| formula | space group | system | functional | remark | result | observed |
|---|---|---|---|---|---|---|
| aluminum orthotantalate (AlTaO₄) | C2/c | (010) face, t_film = 10.0 Å | HSE06@PBE | - | calculated smallest direct gap 5.179 eV | - |
| Ta2VC3 | Immm | - | PET-MAD-S 1.6 (machine-learned potential) | - | lowest optical phonon at the zone centre (negative if imaginary) 95.26 cm⁻¹ | - |
| Y2ScInN4 | R3m | neutral In-on-Y antisite (site 1 of 2), 32-atom cell, from the pure elements | DFT (PBEsol) | - | defect formation energy 4.12 eV | - |
| AlGa₂InO₆ | R3 | neutral Ga-site vacancy (site 1 of 2), 40 atoms per supercell, pure elements as reference | PBE+D3(BJ) | doubtful: it includes the strain energy of another functional's geometry | defect formation energy 8.84 eV | - |
| CdMg₃ | - | (111)-oriented slab, ca. 13 Å thick, outermost cadmium exchanged for tin | RPBE | doubtful | density of states within about 0.2 eV of the Fermi level 0.374 states/eV per atom | - |
| 2H-gallium monoarsenide(112̄0) surface | - | t_film = 4.1 Å | RPBE | - | ionization energy 5.29 eV | GaAs (F-43m): ionisation energy 5.56 eV |
| rhombohedral potassium metaniobate | R3m | Ir replacing Nb, 1 out of 9 | DFT (r2SCAN) | - | net spin moment of the cell 2 μB; largest spin moment on one atom 0.778 μB | - |
| Ga₂S₂Te | I4₁md | - | HSE06@PBE | - | calculated widest gap near the Fermi level 2.973 eV; calculated gap between filled and empty levels 2.973 eV | - |
| β-Mn-type Al₂Mo₃C | - | N replacing C, 1 out of 4 | DFT (PBEsol) | - | substitution energy -0.90 eV | - |
| TiGeSi | C2/c | - | PET-OMat-S (machine-learned potential) | - | volume 15.2 Å³/atom | - |
| platinum disulphide (PtS₂) | - | neutral S-site vacancy in a sheet, with +2% equibiaxial in-plane strain applied to a 36-atom cell | DFT (PBEsol) | doubtful | electron affinity 5.01 eV | - |
| MgZnO2 | R-3m | (11-20) surface, 4.5 Å film | rigid-ion Morse (force field) | - | surface energy 2.01 J/m2 | - |